polar orthorhombic hafnia-structured HfO<sub>2</sub> (110) covered by Re (0001) by r²SCAN+rVV10 (remark: this method failed a lab check: a work of adhesion's change between two substrates) => separation work 1.92 J/m2, effective work of adhesion min(W<sub>sep</sub>, 2γ_metal) 1.92 J/m2, contact angle 114 °
cubic SrS (100)/hexagonal BN (0001) by r²SCAN+rVV10 => ideal work of separation (W<sub>sep</sub>) 0.33 J/m2, shortest distance across the interface 3.41 Å, dipole-induced potential shift at the interface 0.26 eV
α-MoGe<sub>2</sub> (001)/cubic AlSb (110) by r²SCAN+rVV10 (remark: this method failed a lab check: work of separation) => ideal work of separation (W<sub>sep</sub>) 2.12 J/m2
R-3m PdCoO2(01-12) on Fddd SrN6(011) by r²SCAN+rVV10 (remark: this method failed a lab check: work of separation) => ideal work of separation (W<sub>sep</sub>) 0.91 J/m2
rutile RuO<sub>2</sub> (110)/NaCl-type HoAs (100) by r²SCAN+rVV10 => ideal work of separation (W<sub>sep</sub>) 1.84 J/m2, shortest distance across the interface 1.88 Å, Φ(RuO<sub>2</sub>) − Φ(HoAs) 1.50 eV
cubic HfB<sub>12</sub> (111)/α2-Ti<sub>3</sub>Al (0001) by r²SCAN+rVV10 => ideal work of separation (W<sub>sep</sub>) 7.14 J/m2, shortest distance across the interface 2.29 Å, Φ(HfB<sub>12</sub>) − Φ(Ti<sub>3</sub>Al) 0.79 eV
tetragonal BaTiO<sub>3</sub> (100)/cubic TiPtGe (110) by r²SCAN+rVV10 => ideal work of separation (W<sub>sep</sub>) 1.70 J/m2, shortest distance across the interface 1.98 Å, dipole-induced potential shift at the interface -0.27 eV
orthorhombic TcP<sub>3</sub> (100)/rhombohedral Ca<sub>2</sub>PI (10-11) by r²SCAN+rVV10 => ideal work of separation (W<sub>sep</sub>) 0.63 J/m2, shortest distance across the interface 2.18 Å, dipole-induced potential shift at the interface 1.41 eV
P63/mmc Pt2B(0001) on R-3c LaAlO3(11-20) by r²SCAN+rVV10 (remark: this method failed a lab check: work of separation) => ideal work of separation (W<sub>sep</sub>) 1.33 J/m2
cubic MgAg (110)/GaSe (0001) (P6<sub>3</sub>/mmc) by r²SCAN+rVV10 (remark: this method failed a lab check: work of separation) => ideal work of separation (W<sub>sep</sub>) 0.36 J/m2
β-W (100)/columbite CaNb<sub>2</sub>O<sub>6</sub> (010) by r²SCAN+rVV10 (remark: this method failed a lab check: work of separation) => ideal work of separation (W<sub>sep</sub>) 2.32 J/m2
orthorhombic TiGe<sub>2</sub> (111)/tetragonal BaTiO<sub>3</sub> (210) by r²SCAN+rVV10 (remark: this method failed a lab check: work of separation) => ideal work of separation (W<sub>sep</sub>) 1.10 J/m2
orthorhombic CrB (010)/tetragonal TeO<sub>2</sub> (101) by r²SCAN+rVV10 (remark: this method failed a lab check: work of separation) => ideal work of separation (W<sub>sep</sub>) 2.07 J/m2
α-MoGe<sub>2</sub> (001)/tetragonal HgCdTe<sub>2</sub> (100) [zincblende (110)] by r²SCAN+rVV10 (remark: this method failed a lab check: work of separation) => ideal work of separation (W<sub>sep</sub>) 1.67 J/m2
Pd<sub>2</sub>Si (11−21) covered by Ir (111) by r²SCAN+rVV10 => separation work 4.15 J/m2, effective work of adhesion min(W<sub>sep</sub>, 2γ_metal) 4.15 J/m2, contact angle 65 °, vertical distance across the interface 1.86 Å
rhombohedral Zr<sub>3</sub>O (11-23)/cubic TaC (100) by r²SCAN+rVV10 => ideal work of separation (W<sub>sep</sub>) 3.72 J/m2, shortest distance across the interface 2.24 Å, Φ(Zr<sub>3</sub>O) − Φ(TaC) 0.18 eV